Calculated properties

Formula & System & Functional & Remark & Activation energy of the reverse reaction from the separately adsorbed products [eV] & Transition-state energy relative to that on the clean surface, both referenced to the gas phase [eV] \\
\hline
the reaction HCOOH* + O* → HCOO* + OH* on Ru(10-15) precovered with 8.9 O per nm² & 1.35 nm² cell & optB88-vdW//rev-vdW-DF2 & the same calculation in rev-vdW-DF2 missed its lab check on clean surfaces' barriers; the layer rearranges into a higher form than its reference, and a lower one may exist; the search may have missed a lower arrangement of the layer; the top lies below the separated reactants or products & 0.81 & 1.11 \\